Calculated properties

When SnCdAu<sub>10</sub> in C2, #5 (+1.5% biaxial strain in the (001) plane, other dimensions held) is calculated with PBEsol, the electronic DOS in a window of about ±0.4 eV centered on the Fermi energy is 0.290 states/eV per atom, the elastic strain energy is 7.030 meV atom⁻¹ and the mean biaxial stress (tension positive) is 4.231 GPa.
We ran PBE on Ru<sub>3</sub>CoSi<sub>8</sub> in R-3m, #166 (on the lattice of CoNi3Si8) and found that its electronic DOS in a window of about ±0.4 eV centered on the Fermi energy is 0.476 states/eV per atom.
We ran PBE+D3(BJ) on MoW<sub>2</sub>NbS<sub>8</sub> in Pmm2, #25 (+1% biaxial strain in the (010) plane) and found that its electronic DOS in a window of about ±0.4 eV centered on the Fermi energy is 0.226 states/eV per atom, its elastic strain energy is 2.900 meV atom⁻¹ and its mean biaxial stress (tension positive) is 2.725 GPa.
We ran LDA on Ni<sub>2</sub>FeMnP<sub>2</sub> in Pmn2<sub>1</sub>, #31 and found that its electronic DOS in a window of about ±0.4 eV centered on the Fermi energy is 0.727 states/eV per atom, its near-E<sub>F</sub> spin polarization is -47.50 % and its maximum local spin moment is 2.401 μB.